Crystal & Method & Energy relative to the P6222 structure [meV/atom] \\
\hline
low quartz (silicon(IV) oxide) & r²SCAN & -8.24 \\